Calculated properties

CoPd [R-3m]; DFT (PBEsol); total magnetic moment per atom 1.09 μB per atom [experiment: CoPd (Fm-3m): saturation moment per atom = 1.16 μB (extrapolated to 0 K and infinite field, magnetic induction)]
KCaCO3F, (11-20) film, about 8 Å thick, with S for the outermost O; DFT (PBE); ionization potential 5.24 eV